Ca₂Pt₃Au₄ intermetallic [Fmmm, orthorhombic] / DFT-HSE06 / calculated electronic band gap: 0.00 eV
lanthanum zinc aluminum germanide (La₃ZnAl₃Ge₂) [P6̄2m, hexagonal] / DFT-r2SCAN / volume: 23.0 A^3/atom
Y2S3 [R-3c] / r²SCAN+rVV10 shifted to the HSE06 gap / no(589 nm): 2.47 / refractive index along the c axis at 589 nm: 2.43 [observed: Y2S3 (P21/m): refractive index = 2.61 (at 589 nm, only one index listed)]
AgSn₂P₃O₁₂ [R3̄, rhombohedral] / DFT-r2SCAN / electron occupation of the 4d subshell per silver atom: 10 / barycentre of the filled part of the Ag 4d band referenced to the valence band edge Ev: -0.98 eV / electron occupation of the 5s subshell per tin atom: 0.6 / barycentre of the filled part of the Sn 5s band referenced to the valence band edge Ev: -9.29 eV / electron occupation of the 5p subshell per tin atom: 0.9 / barycentre of the filled part of the Sn 5p band referenced to the valence band edge Ev: -6.69 eV